Calculated properties

- Bi2Se (P-3m1), +3% biaxial strain in the (10-10) plane: r2SCAN+D4 (remark: doubtful) density of states within about 0.4 eV of the Fermi level 0.433 states/eV per atom
- gallium monoselenide, sheet, +2.25% in-plane biaxial strain: r2SCAN electron affinity 4.03 eV